1. quartz (silica) (No. 154), interstitial H, charge 0, spin 1/2, about C2 symmetry, nucleus: O with 2 Si at 1.61 Å, 2.72 Å from the atom with the most spin, mean of 2 alike: hybrid DFT (HSE06) (remark: this charge is never the stable one) ¹⁷O principal hyperfine coupling constant (smallest in magnitude) 0.32 MHz, ¹⁷O HFC principal value A$_{ii}$ (second largest in magnitude) 0.37 MHz, ¹⁷O principal hyperfine coupling constant (largest in magnitude) -5.21 MHz, core-polarization contribution to the ¹⁷O isotropic hyperfine coupling constant 1.19 MHz
2. ($\bar{1}$11)-oriented monoclinic HfO$_{2}$ after surface hydroxylation (2.3 × 10¹⁴ terminal and 2.3 × 10¹⁴ bridging OH groups/cm²), surface O atom (bonded to 3 Hf, and to Si of the adsorbate; 1.2 Å below the adsorbate-free surface's top heavy atom) beside intact adsorbed Si(OEt)4, at a coverage of 0.76/nm²: r2SCAN+rVV10 smallest bond length d(O–Hf) 2.21 Å, distance from O to its farthest bonded Hf neighbor 2.34 Å, interatomic distance of the O-Si bond (substrate to adsorbate) 1.83 Å